a free-standing (111) film of 5 cation layers cut from non-polar orthorhombic (Pbcn) Hf0.5Zr0.5O2, indexed on a 4.9 × 5.7 × 5.2 Å cell, Hf and Zr in alternate planes, at -1.5% biaxial strain, bare by r2SCAN+rVV10 (remark: not checked against measurements; it may have no barrier to the lower form; only metastable; the k-mesh can miss a band edge) => ionization energy at the positive polar face 7.24 eV, ionization potential of the negatively polarized surface 7.13 eV, electron affinity (positive polarization face) 3.11 eV, electron affinity of the negative polar surface 3.00 eV, computed bandgap energy (counting any surface states) 4.13 eV
nonpolar o-phase (Pbcn) ZrO2 (111) film with 3 layers of metal ions and vacuum on both sides, clean slab, indexed to a 5.0 × 5.6 × 5.2 Å bulk cell by r2SCAN+rVV10 (remark: not checked against measurements; the Pbcn crystal isn't quite a minimum; it may have no barrier to the lower form; only metastable; the k-mesh can miss a band edge) => E_vac − E_VBM at the surface with the higher E_vac 7.13 eV, ionisation energy on the lower-vacuum-level side 6.68 eV, electron affinity χ on the side with the higher vacuum level 3.24 eV, lower-vacuum-level-side electron affinity 2.78 eV, computed bandgap energy (counting any surface states) 3.89 eV